First-principles data

When WHf$_3$S$_4$Se$_4$ (space group R3m, #160) is calculated with DFT-r2SCAN, the E$_f$ is -1.31 eV/atom.
We ran DFT-PBEsol on BaAlCuTe2Se (space group Cmc21) and found that its E$_f$ is -0.80 eV/atom.
When MgHg$_2$ZnTe$_4$ (space group R3m, #160) (R3m site ordering, fraction of unlike pairs = 30%) is calculated with DFT-r2SCAN, the E$_f$ is -0.48 eV/atom.
We ran DFT-PBEsol on Cu$_4$CdHgI$_8$ (space group Amm2, #38) and found that its E$_f$ is -0.44 eV/atom.
When Co$_2$PtNi$_2$Al$_5$ (space group P4mm, #99) is calculated with DFT (LDA) (remark: doubtful: it includes the strain energy of another functional's geometry), the E$_f$ is -0.72 eV/atom.
When MgCu5Sn (space group P4/mmm) is calculated with DFT-PBEsol, the E$_f$ is 0.05 eV/atom.
When vanadium digermanide (space group Fddd, #70) is calculated with DFT-PBEsol, the E$_f$ is -0.22 eV/atom.
We ran PET-OMat-S (machine-learned potential) on Ge$_2$Si$_7$C (space group Imm2, #44) and found that its E$_f$ is 0.20 eV/atom.
We ran MACE-MPA-0 (machine-learned potential) on samarium arsenate (space group I4$_1$/a, #88) and found that its E$_f$ is -2.51 eV/atom.
We ran DFT-PBEsol on Li2HgSiS2Se2 (space group Aem2) and found that its E$_f$ is -0.79 eV/atom.
When BaCuTeO$_6$ (space group P$\bar{3}$1c, #163) is calculated with MS-PBEl (remark: doubtful: it includes the strain energy of another functional's geometry), the E$_f$ is -1.24 eV/atom.
When C$_6$H$_6$Te$_6$ (space group P2$_1$/c, #14) is calculated with PBEsol+D3(BJ) (remark: doubtful: it includes the strain energy of another functional's geometry), the E$_f$ is 0.38 eV/atom.